First-principles data

r2SCAN run on Cu₂GeS₃ (space group #8), palladium-for-germanium substitution (Pd_Ge), 1-in-5 replacement finished: density of states within about 0.4 eV of the Fermi level = 0.286 states/eV per atom
PBEsol run on FeIr₇ (space group #139) finished: density of states within about 0.4 eV of the Fermi level = 0.956 states/eV per atom, largest spin moment on one atom = 2.656 μB
HSEsol run on L12 TiIr₃ (space group #221), gold-for-iridium substitution (Au_Ir), 1-in-24 replacement finished: density of states within about 0.4 eV of the Fermi level = 0.465 states/eV per atom
HISS run on TaNbCAs (space group #164), tin-for-arsenic substitution (Sn_As), 1-in-8 replacement finished: density of states within about 0.4 eV of the Fermi level = 0.250 states/eV per atom
r2SCAN run on La8Rh5Ag (space group I-4), Pd substituting for Rh (site 2 of 2), 1 in 10 finished: density of states within about 0.4 eV of the Fermi level = 0.681 states/eV per atom
r2SCAN run on V₂Pt₉Zn (space group #123), neutral platinum monovacancy (v_Pt) (site 3 of 4), 48 atoms per supercell finished: density of states within about 0.4 eV of the Fermi level = 0.762 states/eV per atom, spin polarisation near the Fermi level = 36.42 %, net spin moment of the cell = 7.142 μB, largest spin moment on one atom = 1.359 μB
r2SCAN-L run on CaYAgAl (space group F-43m), neutral Y vacancy, 32-atom cell finished: density of states within about 0.4 eV of the Fermi level = 0.614 states/eV per atom
HSEsol run on Mo2GaC MAX phase (space group P63/mmc), Sb substituting for Mo, 1 in 16 finished: density of states within about 0.4 eV of the Fermi level = 0.454 states/eV per atom
r2SCAN+SOC run on ordered Ta₀.₁₂₅Nb₀.₈₇₅ (space group #139), neutral niobium-on-tantalum antisite (Nb_Ta), 32 atoms per supercell finished: density of states within about 0.4 eV of the Fermi level = 1.381 states/eV per atom
HSE06 run on Zr₂S₃ (space group #148), hafnium-for-zirconium substitution (Hf_Zr) (site 2 of 3), 1-in-16 replacement finished: density of states within about 0.4 eV of the Fermi level = 0.322 states/eV per atom
r2SCAN run on MgHf₂C (space group #166), boron-for-carbon substitution (B_C), 1-in-13 replacement finished: density of states within about 0.4 eV of the Fermi level = 0.411 states/eV per atom
LDA run on D022 NbAl3 (space group I4/mmm), neutral Al-on-Nb antisite, 36-atom cell finished: density of states within about 0.4 eV of the Fermi level = 0.270 states/eV per atom